{"formula": "Ag6V2O13As2", "sg": "C2/c", "xc": "DFT-r2SCAN", "bulk elastic modulus [GPa]": 80}